Calculated properties

MgSnO2 (space group P4/nmm) was studied in rev-vdW-DF2, where its heat of formation equals -1.99 eV/atom.
As measured, Al3Ni (Pnma) has a formation enthalpy of -150.62 kJ/mol (298 K). cubic Al$_{3}$Ni (space group Pm$\bar{3}$m) was studied in SevenNet-0 (machine-learned potential), where its heat of formation equals -0.21 eV/atom.
Within r2SCAN meta-GGA, tetragonal LiMnVF$_{6}$ (space group P4$_{2}$nm) is found to have a heat of formation of -3.14 eV/atom.
Within r2SCAN meta-GGA, tetragonal CaPd$_{2}$Si$_{2}$ (space group I4/mmm) (remark: doubtful: it includes the strain energy of another functional's geometry) is found to have a heat of formation of -0.81 eV/atom.
AlGaS2Te (space group Imm2) was studied in DFT-LDA (remark: doubtful: it includes the strain energy of another functional's geometry), where its heat of formation equals -0.80 eV/atom.
Ga2GeSiO7 (space group Cm) was studied in r2SCAN+D3(BJ)-ATM (remark: doubtful: it includes the strain energy of another functional's geometry), where its heat of formation equals -2.24 eV/atom.
Measurements on HgSO4 (Pmn21) find a formation enthalpy of -704.17 kJ/mol (298 K). Within PBE+D3(BJ), cubic mercuric sulfate (space group F$\bar{4}$3m) is found to have a heat of formation of -0.72 eV/atom.
orthorhombic Pd$_{2}$NiSi$_{6}$ (space group Immm) was studied in optB88-vdW, where its heat of formation equals -0.14 eV/atom.